Computed values

r²SCAN+rVV10 gives monoclinic SrMgTe2 in P21/c a formation energy from the elements of -1.4 eV atom⁻¹. r²SCAN+U fit to orders gives tetragonal Sr2MnO4 in I4/mmm a magnon bandwidth from energy mapping of 33 meV, a paramagnetic Curie temperature θp by total-energy mapping of magnetic orders of -259 K, a spin-wave velocity (total-energy mapping) of 12.9 km/s and a MFA antiferromagnetic transition temperature T_N by energy-mapping analysis of 197 K. DFT (r2SCAN) predicts that cubic Ni2FeGa in Fm-3m has a maximum atomic magnetic moment μ_max of 3.09 μB, a saturation magnetization of 0.94 T, a magnitude of the spin polarization at the Fermi level of 61 % and an energy change from FM to the most stable non-FM ordering of 49 meV per magnetic atom. When Ni2FeGa (orthorhombic martensite) is measured, the saturation moment per atom is 0.792 μB (5 K). r²SCAN+U gives cubic KNiRhF6 in F-43m a volume of 14 Å³/atom. DFT (r2SCAN) predicts that A15 Cr3Ge has a maximum atomic magnetic moment μ_max of 2.05 μB, a saturation magnetization of 0.00 T, a magnitude of the spin polarization at the Fermi level of 0.0 % and an energy change from FM to the most stable non-FM ordering of -74 meV per magnetic atom. r²SCAN+rVV10 gives orthorhombic Dy3TiBi5 in Pbcm a rigidity modulus of 24 GPa and an elastic modulus (E) of 64 GPa. r²SCAN+rVV10 predicts that monoclinic Cu2SeS3 in P21 has a calculated density of 5.02 g/cm³, an energy relative to the most stable decomposition products of 22 meV/atom, a cohesive energy of the solid of 3.55 eV atom⁻¹ and an electronic density of states at the Fermi level N(EF) of 0.51 per eV per atom. r²SCAN+rVV10 gives K2MgHgCl6 in Fm-3m a total magnetic moment per atom of 0.0 μB per atom. DFT (r2SCAN) predicts that trigonal NaCu6As3 in P31m has a calculated density of 5.94 g/cm³, an energy relative to the most stable decomposition products of 34 meV/atom, a cohesive energy of the solid of 3.41 eV atom⁻¹ and an electronic density of states at the Fermi level N(EF) of 0.28 per eV per atom. DFT (PBE) predicts that orthorhombic Mo4PtB4 in P2221 has a rigidity modulus of 148 GPa and an elastic modulus (E) of 379 GPa. hybrid DFT (HSE06) predicts that scotlandite (PbSO3) has a total magnetic moment per atom of 0.0 μB per atom. DFT (r2SCAN) gives VCoGa8 in P4/nmm a calculated density of 6.33 g/cm³, an energy relative to the most stable decomposition products of 44 meV/atom, a cohesive energy of the solid of 3.35 eV atom⁻¹ and an electronic density of states at the Fermi level N(EF) of 0.36 per eV per atom. DFT (r2SCAN) predicts that Chevrel-phase LaMo6S8 has a total magnetic moment per atom of 0.0 μB per atom. rev-vdW-DF2 gives Li2Ba2LaN3 in P3m1 a calculated density of 4.86 g/cm³, an energy relative to the most stable decomposition products of 40 meV/atom and an electronic density of states at the Fermi level N(EF) of 0.35 per eV per atom. r²SCAN+rVV10 gives orthorhombic CrF3 in Fddd a calculated density of 3.51 g/cm³, an energy relative to the most stable decomposition products of 105 meV/atom and a cohesive energy of the solid of 4.63 eV atom⁻¹. Measurements on CrF3 (R-3c) find a cohesive energy of 4.35 eV per atom (heats of formation). Measurements on CrF3 (rhombohedral, R-3c) find a density of 3.8 g/cm³. DFT (r2SCAN) predicts that cubic ScRh3B in Pm-3m has a ratio of the DOS at EF to the average DOS on the emptier side of 3.55 and an average density of states on the emptier side of 0.18 per eV per atom.